Simulation summary

According to PBE, a HfCaO2F2(11-20) slab (R3m) (thickness t = 7.4 Å) (remark: doubtful: it includes the strain energy of another functional's geometry) has a surface energy γ of 0.70 J m⁻².
According to LAK, a wurtzite AlSb(11-20) slab (thickness t = 4.4 Å) (remark: doubtful: it includes the strain energy of another functional's geometry) has a surface energy γ of 0.53 J m⁻².